Simulation summary

PET-OMAD-S (machine-learned potential) predicts that the (001) surface of AgCu6 in C2/m (17.2 Å film) has a γ_surf of 2.08 J/m².

revPBE gives a Fe₂PtPd(110) slab in No. 47 (8.7 Å film) (remark: doubtful: it includes the strain energy of another functional's geometry) a γ_surf of 1.50 J/m².

SevenNet-l3i5 (machine-learned potential) predicts that the (010) surface of AgCuO2 in C2/m (7.1 Å film) has a γ_surf of 1.35 J/m².

DFT (PBE) predicts that the (010) surface of WMo3N2 in Imm2 (4.2 Å film) has a γ_surf of 1.95 J/m².

CHGNet 0.3.0 (machine-learned potential) predicts that the (001) surface of rock-salt PbTe in Fm-3m (12.9 Å film) has a γ_surf of 0.08 J/m².

revPBE gives the (001) face of Mo₂C (molybdenum hemicarbide) in No. 60 (10.4 Å film) (remark: doubtful: it includes the strain energy of another functional's geometry) a γ_surf of 3.12 J/m².

DFT (PBEsol) predicts that an ordered NiGe₀.₅Si₀.₅(010) slab in No. 26 (16.9 Å film) has a γ_surf of 2.22 J/m².

DFT (PBE) predicts that the (100) face of lautite (CuAsS) (17.1 Å film) has a γ_surf of 0.33 J/m².

DFT (PBE) gives a Ruddlesden-Popper barium orthoplumbate(001) slab in No. 139 (6.7 Å film) a γ_surf of 0.54 J/m².

In the lab, TaC (phase not stated) shows a mean surface energy of 1.29 J/m² (1373 K). DFT (PBEsol) predicts that the (110) surface of rock-salt TaC in Fm-3m (4.7 Å film) has a γ_surf of 3.78 J/m².

MACE-MPA-0 (machine-learned potential) gives an In₂AlAs₃(010) slab in No. 9 (12.8 Å film) a γ_surf of 0.53 J/m².

DFT (PBE) predicts that an Au₃Zn(111) slab in No. 221 (11.6 Å film) (remark: doubtful: it includes the strain energy of another functional's geometry) has a γ_surf of 0.63 J/m².

Tersoff (force field) gives a Si₉C(100) slab in No. 44 (7.3 Å film) a γ_surf of 1.25 J/m².

In the lab, ZrO2 (tetragonal, P42/nmc) shows a mean surface energy of 0.9 J/m² (powder, nanostructure, surface enthalpy, nanocrystalline, area from XRD crystallite size, oxide melt solution calorimetry). LAK gives a tetragonal zirconium(IV) oxide(100) slab (10.8 Å film) (remark: doubtful: it includes the strain energy of another functional's geometry) a γ_surf of 1.31 J/m².

r2SCAN meta-GGA predicts that a Nb₂CN(101̄0) slab in No. 166 (4.5 Å film) (remark: doubtful: it includes the strain energy of another functional's geometry) has a γ_surf of 2.84 J/m².

DFT (PBEsol) predicts that a FeNiB₂(010) slab in No. 38 (7.1 Å film) has a γ_surf of 3.33 J/m².

WC gives a rock-salt silver monochloride(001) slab in No. 225 (22.2 Å film) (remark: doubtful: it includes the strain energy of another functional's geometry) a γ_surf of 0.22 J/m².

PBE+D3 gives a Te₅Se(100) slab in No. 3 (17.4 Å film) a γ_surf of 0.60 J/m².

DFT (PBEsol) predicts that a NiAs-type platinum monobismuthide(101̄0) slab (15.1 Å film) has a γ_surf of 0.73 J/m².

PW91 predicts that the (11-20) surface of theta-TaN in P-6m2 (7.3 Å film) (remark: doubtful: it includes the strain energy of another functional's geometry) has a γ_surf of 3.29 J/m².

DFT-LDA predicts that a zinc-blende mercury(II) selenide(110) slab (8.7 Å film) (remark: doubtful: it includes the strain energy of another functional's geometry) has a γ_surf of 0.30 J/m².

DFT (PBE) predicts that a SrIn₂P₂(112̄0) slab in No. 194 (8.2 Å film) (remark: doubtful: it includes the strain energy of another functional's geometry) has a γ_surf of 0.79 J/m².

As measured, Cd (phase not stated) has a mean surface energy of 0.67 J/m² (573 K). DFT (PBEsol) predicts that a hcp elemental cadmium(101̄0) slab (10.2 Å film) (remark: doubtful) has a γ_surf of 0.55 J/m².

DFT-LDA predicts that a LiCd(001) slab in No. 227 (11.3 Å film) has a γ_surf of 0.92 J/m².

PET-OMat-S (machine-learned potential) predicts that the (110) surface of TaAs2 in C2/m (9.5 Å film) has a γ_surf of 1.18 J/m².

DFT (PBE) gives a ZrPtSi₂(010) slab in No. 26 (20.8 Å film) (remark: doubtful: it includes the strain energy of another functional's geometry) a γ_surf of 2.28 J/m².

PBEsol+D3(BJ) gives the (100) surface of ZnSiO3 in C2/m (17.6 Å film) (remark: doubtful: it includes the strain energy of another functional's geometry) a γ_surf of 2.12 J/m².

DFT (PBEsol) predicts that an anti-PbCl2-type dirubidium sulfide(010) slab (10.1 Å film) has a γ_surf of 0.24 J/m².

DFT (PBE) predicts that an AlInO₃(101̄0) slab in No. 194 (5.7 Å film) has a γ_surf of 0.76 J/m².

MACE-MPA-0 (machine-learned potential) predicts that a SrCo₂As₂(101) slab in No. 139 (3.7 Å film) has a γ_surf of 0.99 J/m².

DFT (PBEsol) gives a TiTaCN(112̄0) slab in No. 160 (9.2 Å film) a γ_surf of 3.21 J/m².

When Al (Fm-3m) is measured, the mean surface energy is 0.98 J/m² (crystal-vapor). DFT (PBEsol) gives the (0001) surface of dhcp Al in P63/mmc (4.7 Å film) a γ_surf of 0.89 J/m².